Simulation summary

tetragonal AlLa2O6Ru in P4/mmm, No. 123 by SevenNet-0 (machine-learned potential) → bulk modulus 192 GPa
chalcopyrite CdP2Sn in I-42d, No. 122 by PET-OMAD-S (machine-learned potential) → bulk modulus 61 GPa
orthorhombic AgAuSn8 in C222, No. 21 by PET-OMat-S (machine-learned potential) → bulk modulus 49 GPa
SmAuSi in P4/nmm by MACE-MPA-0 (machine-learned potential) → bulk modulus 84 GPa
zinc blende CTi by DFT (PBE) → bulk modulus 165 GPa [experiment: CTi (NaCl structure, Fm-3m): bulk modulus = 242 GPa (from elastic constants)]
cubic C4VZr3 in Pm-3m, No. 221 by DFT (PBEsol) → bulk modulus 244 GPa
cubic O3PbTi in Pm-3m, No. 221, initial space group: Pm-3m by MACE-MPA-0 (machine-learned potential) → bulk modulus 176 GPa [experiment: O3PbTi (P4mm): bulk modulus = 81.56 GPa]
cubic Ir3Nb in Pm-3m, No. 221, pressure: 7.5 GPa by optB88-vdW → bulk modulus 351 GPa